Calculated properties

Task: estimate the dielectric-dependent PBE0 result for the amorphous Ta0.9Y0.1O2.4–GaN interface (remark: a learned potential made the glass).
Answer: calculated insulator band gap 5.567 eV

Q: What does dielectric-dependent PBE0 give for amorphous Mg0.6Ga0.4O1.2 on GaN (remark: a learned potential made the glass)?
A: The calculated insulator band gap is 5.315 eV.

Task: estimate the dielectric-dependent PBE0 result for the amorphous Ga0.8Ti0.2O1.6–GaN interface (remark: a learned potential made the glass).
Answer: calculated insulator band gap 5.012 eV

Q: What does dielectric-dependent PBE0 give for the amorphous Tb0.9Sc0.1O1.5–4H-SiC interface (remark: a learned potential made the glass; 4f levels left out)?
A: The calculated insulator band gap is 5.407 eV.

Task: estimate the dielectric-dependent PBE0 result for the amorphous Ba0.6La0.4O1.2–InGaAs2 interface (remark: a learned potential made the glass; this method failed its lab check).
Answer: calculated insulator band gap 4.113 eV

Q: What does dielectric-dependent PBE0 give for the amorphous Ba0.6Ga0.4O1.2–4H-SiC interface (remark: a learned potential made the glass)?
A: The calculated insulator band gap is 4.876 eV.

Q: What does dielectric-dependent PBE0 give for the amorphous Ti0.9Nb0.1O1.25N0.53–GaN interface (remark: a learned potential made the glass)?
A: The calculated insulator band gap is 3.213 eV.

Q: What does dielectric-dependent PBE0 give for the amorphous Mg2Sc2O5–4H-SiC interface (remark: a learned potential made the glass)?
A: The calculated insulator band gap is 5.771 eV.

Task: estimate the dielectric-dependent PBE0 result for the amorphous Al0.6Zr0.4O1.46N0.16–InAs interface (remark: a learned potential made the glass; this method failed its lab check).
Answer: calculated insulator band gap 5.757 eV

Task: estimate the dielectric-dependent PBE0 result for the amorphous Y0.8Ta0.2O1.7–Si3Ge interface (remark: a learned potential made the glass; this method failed its lab check).
Answer: calculated insulator band gap 5.838 eV

Q: What does dielectric-dependent PBE0 give for amorphous Ti0.7Ta0.3O1.56N0.39 on 4H-SiC (remark: a learned potential made the glass)?
A: The calculated insulator band gap is 3.760 eV.

Q: What does dielectric-dependent PBE0 give for the amorphous P0.5Sc0.5O1.71N0.19–4H-SiC interface (remark: a learned potential made the glass)?
A: The calculated insulator band gap is 7.208 eV.